First-principles data

Q: What does DFT (PBEsol) give for orthorhombic ordered BaSn0.5Ge0.5 (space group Amm2)?
A: The computed energy gap is 0.00 eV.

Task: estimate the r2SCAN+D3(BJ) result for monoclinic zirconium trisulfide (space group P21/m).
Answer: electron band mass 0.80 m_e